Calculations on LaNi₂Ga in R-3m with PBEsol yield a DOS within ~0.2 eV of EF of 0.723 states/eV per atom, a mean Fermi speed of 3.819 10⁵ m/s, a VRH shear modulus G of 34.50 GPa, a VRH Young's modulus of 92.11 GPa, an elastic stiffness coefficient c11 of 173.2 GPa and an elastic stiffness coefficient c12 of 69.98 GPa.
With TASK, we obtain for Heusler ScCu₂Ga in Fm-3m a DOS within ~0.2 eV of EF of 0.292 states/eV per atom and a mean Fermi speed of 6.889 10⁵ m/s.
Calculations on V₂Pt₃ in I4/mmm with HSE06 yield a DOS within ~0.2 eV of EF of 0.462 states/eV per atom.
Calculations on the (110) surface plane of MgSc₂Pd₃ in P4/mmm (9.3 Å film) with r2SCAN+rVV10 yield a DOS within ~0.2 eV of EF of 0.493 states/eV per atom.
Calculations on the (110) surface plane of Hf₂ZrC₃ in I4/mmm (9.3 Å film) with HSE06 yield a DOS within ~0.2 eV of EF of 0.111 states/eV per atom.
With BEEF-vdW, we obtain for the (001) surface plane of V₆W₅Mo in Immm (6.4 Å film) a DOS within ~0.2 eV of EF of 1.166 states/eV per atom.
Calculations on a 2D sheet of SbSe₂ in R-3m (2 layers) with r2SCAN+rVV10 yield a DOS within ~0.2 eV of EF of 0.640 states/eV per atom.
Calculations on Sr₂Pd₄P₃ in I-4m2 with PBEsol yield a DOS within ~0.2 eV of EF of 0.507 states/eV per atom, a VRH shear modulus G of 43.53 GPa, a VRH Young's modulus of 115.6 GPa, an elastic stiffness coefficient c11 of 168.2 GPa, an elastic stiffness coefficient c12 of 84.76 GPa and an elastic stiffness coefficient c13 of 76.20 GPa.
With LDA, we obtain for CsRh₂As₂ in I4/mmm a DOS within ~0.2 eV of EF of 0.326 states/eV per atom.
Calculations on the (11-20) surface plane of MgYRh₄Sb₂ in R-3m (6.7 Å film) with HSE06 (remark: doubtful: the cells may differ in a second way, such as a distortion that only some of them made, so their differences needn't come from the stated change) yield a DOS within ~0.2 eV of EF of 0.389 states/eV per atom.
With HSE06, we obtain for a (10-10) surface slab of Hf₆Sn₂Ge (about 13 Å thick (on the ordered crystal's own axes), with Zn for the outermost Sn) a DOS within ~0.2 eV of EF of 0.643 states/eV per atom.
With r2SCAN+D3(BJ), we obtain for a sheet of TaSn3S4Se4 in Pm (3 layers) (remark: doubtful) a DOS within ~0.2 eV of EF of 0.220 states/eV per atom.